With PBE0, we obtain for MgTiO3 (R32, #155) (R32 atomic arrangement with 12% mixed pairs) (remark: doubtful: it includes the strain energy of another functional's geometry) an E − E(R-3 order, 25% unlike pairs) of 189.4 meV/atom.
Calculations on NiGeO3 (R-3, #148) (R-3 atomic arrangement with 62% mixed pairs) with rigid-ion Morse (force field) (remark: not the ground state) yield an E − E(R-3 order, 25% unlike pairs) of 148.0 meV/atom.
Calculations on ZnTiO3 (R32) with MS-PBEl (remark: doubtful: it includes the strain energy of another functional's geometry) yield an E − E(R-3 order, 25% unlike pairs) of 42.78 meV/atom.
Calculations on MgGeO3 (R-3, #148) (R-3 atomic arrangement with 62% mixed pairs) with HSE06 yield an E − E(R-3 order, 25% unlike pairs) of 173.8 meV/atom.